Crystal, Symmetry, Case, Method, Surface energy [J/m²]
Bi2Tc2O7, Ima2, (100) surface, r2SCAN, 1.0
BiFe3, "P63/mmc, no. 194", (10-10) surface, r2SCAN, 0.7
Ag3CuTeSe, I213, (301) surface, r2SCAN+rVV10, 0.5
ScFe2SrAsO3, "I4mm, no. 107", (110) surface, r2SCAN, 1.0
lithium orthophosphate, "I-42m, no. 121", (101) surface, r2SCAN, 0.9
TiCaSrO4, "P4/nmm, no. 129", (001) surface, r2SCAN+rVV10, 0.9
rh-diindium trioxide, -, (10-14) surface, r2SCAN, 1.5
NiCoTi2, "Pm-3m, no. 221", (221) surface, r2SCAN, 2.3
Fe8NbZr2Sc, "P3m1, no. 156", (11-21) surface, r2SCAN+rVV10, 2.8
Tl4In2Se5, P31m, (11-22) surface, r2SCAN+rVV10, 0.4
Ru2Fe2Li2O9, "P-3c1, no. 165", (10-11) surface, r2SCAN, 1.2
Heusler FeCo2Si, -, (110) surface, r2SCAN+rVV10, 2.6